With TPSS, we obtain for As substituting for S (site 1 of 2) in Mg2SSe (P3m1) (1 in 8) a net spin magnetic moment per cell of 1 μB and a largest atomic spin magnetic moment of 0.311 μB.
With LDA, we obtain for rhombohedral ordered GeSe0.75S0.25 (R3m) (remark: doubtful: it includes the strain energy of another functional's geometry) an alloy formation enthalpy from the R3m parent compounds GeS and GeSe of 4.090 meV/atom.
With revPBE, we obtain for the (10-10) surface plane of w-boron nitride (P63mc) (4.4 Å thick film) an E_vac − E_VBM of 5.8 eV.
Calculations on the (10-10) surface plane of trigonal TiHf2CN2 (P-3m1) (11.0 Å thick film) with PBE yield a density of states N(E) averaged over approximately EF ± 0.2 eV of 0.368 states/eV per atom.
Calculations on a (111) surface slab of gold (thickness ≈ 12 Å, Ag substituted for the outermost Au) with r2SCAN yield a density of states N(E) averaged over approximately EF ± 0.2 eV of 0.273 states/eV per atom.
Calculations on the (11-20) surface plane of rhombohedral In2NAs (R3m) (3.9 Å thick film) with PW91 yield a calculated band gap of 1.3 eV.
With LDA, we obtain for a two-dimensional crystal of trigonal ordered In0.5Ga0.5Se (P-3m1) (2-layer-thick film) an E_vac − E_VBM of 5.6 eV.
With PBEsol+D3, we obtain for a neutral single vacancy in gray selenium (Se) (relative to the pure elements, supercell of 27 atoms) (remark: doubtful: it includes the strain energy of another functional's geometry) a defect formation enthalpy ΔHf of 1.3 eV.